DFT results

When nitrogen on the boron site in h-boron nitride (at the measured lattice, charge -1, spin 1/2, about Cs symmetry, nucleus: B with 3 N at 1.38 to 1.48 Å, 2.84 Å from the atom with the most spin, mean of 2 alike) is calculated with DD-PBE0 on HSE06 geometries (remark: a lower, rearranged state exists), the isotropic ¹¹B hyperfine coupling a is -3.10 MHz, the axial ¹¹B hyperfine coupling b (A∥ = a + 2b) is -1.31 MHz, the quadrupole coupling eQVzz/h of ¹¹B is 3.62 MHz and the net spin on the atom (in its Voronoi cell) is 0.016 electrons.